DFT results

Hf on La's site next to a vacancy of La in hexagonal La2O3 (space group P-3m1) (charge +1, spin 1/2, about C1 symmetry, nucleus: La with 7 O at 2.28 to 2.80 Å, 4.0 Å from the atom with the most spin) was studied in r2SCAN on HSE06 geometries (remark: a lower, rearranged state exists; the isotropic part lacks core polarization), where its isotropic part of the ¹³⁹La hyperfine tensor equals -4.70 MHz and its anisotropic ¹³⁹La hyperfine coupling constant b (A∥ = a + 2b) equals 0.91 MHz.